Calculations on the neutral point defect V_{P} (next to 3 Al and 1 In) in ordered In₀.₅Ga₀.₂₅Al₀.₂₅P (P3m1, trigonal) (supercell of 32 atoms) with DFT-PBEsol (remark: doubtful: the moment doesn't fit the electron count, so bands are partly filled on this k-mesh) yield a net magnetic moment of the simulation cell (spin only) of 0.779 μB and a maximum spin magnetic moment on a single atom of 0.040 μB. Calculations on NaLaZr2O6 (Imm2) with DFT-PBEsol yield a formation energy of -3.28 eV per atom. With LAK, we obtain for the neutral point defect V_{S} (site 4 of 4) in ordered W₀.₇₅Mo₀.₂₅S₂ (Imm2, orthorhombic) (24-atom cell, μi = μi(pure element)) (remark: doubtful: it includes the strain energy of another functional's geometry) a formation enthalpy of 2.66 eV. Calculations on β-Ag₂Te(001) surface (t_film = 11.6 Å) with r2SCAN+D3(BJ) (remark: doubtful: so small a gap may close between the k-points) yield a theoretical electronic band gap of 0.08 eV. Measurements on bulk Ag2Te (P21/c) find a band gap of 0.01 eV. Calculations on the point defect N_{C} (site 3 of 6) in TaSiC₂ (P3m1, trigonal) (substituted fraction x = 1/18) with DFT-PBEsol yield a lattice constant a of 3.191 Å, a unit-cell edge length c of 16.45 Å, a ⟨dNN⟩ (dopant site, 4-fold coordination) of 2.013 Å and a change in average atomic volume of -0.487 %. Calculations on barite-type KO₄Cl(001) surface (t_film = 3.7 Å) with DFT-PBE yield a valence band maximum below the vacuum level of 7.26 eV. With DFT-PBEsol, we obtain for ordered Ba₁.₅Sr₀.₅Bi(100) surface (Immm, orthorhombic) (t_film = 5.3 Å) an E_vac − E_CBM of 0.77 eV. Calculations on NbWS₂Se₂ (Pm, monoclinic) with DFT (LDA) yield a DOS near EF (about ±0.4 eV) of 0.487 states/eV per atom. With r2SCAN+D3(BJ), we obtain for a sheet of W3MoS7Te (Cm) (2 layers) an average nearest-neighbor distance of 2.425 Å, a separation of the outermost nuclei along the surface normal of 10.04 Å and an avg. interlayer spacing of 6.444 Å. Calculations on the (100) surface of C54 TiGe2 (Fddd) (4.9 Å film) with DFT-PBE yield a WF of 4.46 eV. With GFN1-xTB (tight binding), we obtain for the neutral point defect Sᵢ in ordered WS₁.₅Se₀.₅ (P3m1, trigonal) (supercell of 24 atoms) a theoretical widest gap in the density of states around EF of 0.928 eV and a theoretical gap between the highest occupied and lowest unoccupied levels of 0.928 eV. Calculations on ZrBeSi(112̄0) surface (P6₃/mmc, hexagonal) (t_film = 3.7 Å) with DFT-PBE yield a surface energy γ of 2.21 J m⁻². Calculations on MgPd₂PtN₃F₃ (Pm, monoclinic) with DFT-PBE yield a mean nearest-neighbour distance of Pt of 1.954 Å and a mean nearest-neighbour distance of Pd of 1.889 Å. Calculations on ordered Ta₀.₅Nb₀.₅As₀.₅P₀.₅ (Cm, monoclinic) with PET-OMAD-S (machine-learned potential) yield a formation energy of -0.87 eV per atom. With PET-OMAD-S (machine-learned potential), we obtain for Pt₃Rh₅ (I4/mmm, tetragonal) a formation energy of -0.03 eV per atom. With HSE06@PBE, we obtain for a free-standing 2D crystal of AlN an E_vac − E_CBM of 2.13 eV. With rev-vdW-DF2, we obtain for ordered Hf₀.₇₅Zr₀.₂₅Se₂ (C2/m, monoclinic) a volume of 25.2 Å³/atom. With PET-OMat-S (machine-learned potential), we obtain for InGa₅P₃Sb₃ (Pm, monoclinic) a volume of 26.1 Å³/atom. Calculations on a free-standing 2D crystal of HfTe₂ (P3̄m1, trigonal) (5-layer) with PBE+D3(BJ) yield a cleaving energy of 0.56 J m⁻². With optB88-vdW, we obtain for hcp Cd (ε_biaxial = +2%, strain plane (0001)) a DOS near EF (about ±0.4 eV) of 0.328 states/eV per atom. With DFT-PBE, we obtain for Pt₃Ge₂(100) surface (Cmcm, orthorhombic) (t_film = 3.5 Å) an E_vac − E_CBM of 4.79 eV. Calculations on Al₂CS(112̄0) surface (R3m, rhombohedral) (t_film = 6.9 Å) with PW91 yield a valence band maximum below the vacuum level of 4.88 eV. With DFT-PBE, we obtain for CoFe (P-6m2) (remark: doubtful) a maximum spin magnetic moment on a single atom of 0.110 μB. Measurements on CoFe (CuZn type, Pm-3m) find an ordered moment of 3 μB (for Fe, ordered state). Calculations on Zr₂InC MAX phase(112̄0) surface (t_film = 6.7 Å) with r2SCAN+rVV10 (remark: doubtful: it includes the strain energy of another functional's geometry) yield a surface energy γ of 2.25 J m⁻².